DFT results

formula & symmetry & system & method & remark & result & observed \\
\hline
CdHfSb & P4/nmm & in the ZnHfSb lattice & DFT-PBEsol & - & wavenumber of the lowest-lying optical phonon at the Brillouin zone centre (negative if imaginary) 77.06 cm-1 & - \\
InSc2Zr & P4/mmm & under biaxial strain of -2% in the (001) plane & mBEEF & - & volume per atom 22.8 Å³/atom & - \\
SrZn3Ga & I4mm & - & HSE12 & - & volume per atom 20.8 Å³/atom & - \\
Ni2SiY2 & Immm & - & DFT-r2SCAN & - & calculated density 6.041 g/cm3; mean nearest-neighbour (NN) spacing 2.598 Å; length of lattice vector a 4.024 Å; lattice parameter b 5.199 Å; c 8.495 Å; average nearest-neighbor distance at the 15-coordinate Y site 3.144 Å & - \\
Co4FeMn3 & Im-3m & - & DFT-HSE06 & - & bulk modulus B 93 GPa & - \\
MAX-phase CGaMo2 & - & - & DFT-PBEsol & - & density of states within about 0.2 eV of the Fermi energy 0.553 states/eV per atom & - \\
PdTi2Zn & I4/mmm & - & DFT-HSE06 & - & wavenumber of the lowest-lying optical phonon at the Brillouin zone centre (negative if imaginary) 134.5 cm-1 & - \\
Se3Sr4Te & P4/mmm & - & DFT-PBEsol & - & static relative permittivity 12.2 & - \\
MnZn3Se4 & P-42m & - & DFT-r2SCAN & - & electron effective mass 0.17 m_0 & - \\
CSi & I2_12_12_1 & under biaxial strain of -1% in the (001) plane & DFT-HSE06 & - & theoretical bandgap 0.16 eV & unstrained CSi (2H, P63mc): band gap = 3.33 eV (indirect) \\
Pt2RhSc & P4/mmm & - & revTPSS & - & volume per atom 15.2 Å³/atom & - \\
CsK2Rb3Te4Tl2 & Pm & - & PET-OMat-S (machine-learned potential) & without LO-TO splitting & maximum zone-center phonon frequency (no LO-TO splitting) 115 cm-1 & - \\
O2Pb & Fm-3m & - & MS1 & - & ΔHf -0.70 eV/atom & O2Pb (plattnerite, P42/mnm): formation enthalpy = -277.4 kJ/mol (298.15 K) \\
AsIn3N2 & Cm & - & DFT-HSE06 & - & theoretical bandgap 0.00 eV & - \\
CrMoNi8 & P4/m & - & MS2 & - & density of states within about 0.4 eV of the Fermi energy 1.179 states/eV per atom & - \\
YSc2InN4 & Cmmm & - & DFT-HSE06 & - & ΔHf -1.42 eV/atom & - \\
GeO6SeSr & P312 & in the SrGeTeO6 lattice & GW (G₀W₀@r2SCAN) & - & theoretical direct band gap 4.867 eV & - \\
CuLaO & P4/nmm & - & DFT-r2SCAN & - & density of states within about 0.2 eV of the Fermi energy 0.228 states/eV per atom & - \\
NiSiY & P6_3/mmc & - & DFT-HSE06 & - & wavenumber of the lowest-lying optical phonon at the Brillouin zone centre (negative if imaginary) 105.5 cm-1 & - \\
Li2GaBO4 & I-4 & - & DFT-r2SCAN & - & static relative permittivity 7.2 & - \\
BaCdPt4 & F-43m & - & DFT-HSE06 & - & theoretical bandgap 0.00 eV & - \\
Ca3Se2Te & P-3m1 & at 2 GPa & DFT-r2SCAN & - & theoretical bandgap 1.82 eV & - \\
Ge2Si & Imma & - & DFT (LDA) & doubtful: it includes the strain energy of another functional's geometry & ΔHf 0.01 eV/atom & - \\
Mg3N3Ta & Cmcm & under biaxial strain of +1% in the (100) plane & r2SCAN+SOC & - & E_strain 0.961 meV per atom; avg. in-plane stress (+ = tension) 1.137 GPa & - \\